First-principles data

DFT-r2SCAN run on BaPt2Ga5 (#71) finished: N(E_F) = 0.27 per eV per atom
DFT-r2SCAN run on Ni4Ge3As9 (#8) finished: N(E_F) = 0.26 per eV per atom
DFT-r2SCAN run on La2Zn4InAl3 (#115) finished: N(E_F) = 0.29 per eV per atom
DFT-r2SCAN run on CoPdGe2 (Pmc21) finished: N(E_F) = 0.15 per eV per atom
DFT-r2SCAN run on Ag2AuZn2 (#71) finished: N(E_F) = 0.25 per eV per atom
DFT-r2SCAN run on Mg2Ir2P (#127) finished: N(E_F) = 0.47 per eV per atom
DFT-r2SCAN run on Mg2PdSi (P63/mmc) finished: N(E_F) = 0.29 per eV per atom
DFT-r2SCAN run on YFe4P2 (#136) finished: N(E_F) = 0.49 per eV per atom
DFT-r2SCAN run on YAu6Ga2 (C2/m) finished: N(E_F) = 0.34 per eV per atom
r2SCAN+rVV10 run on Rb2MgU2S6 (#12) finished: N(E_F) = 0.20 per eV per atom
DFT-r2SCAN run on Y3RuZn (#69) finished: N(E_F) = 0.75 per eV per atom
r2SCAN+rVV10 run on Eu3Si2As4 (P21/c) finished: N(E_F) = 0.35 per eV per atom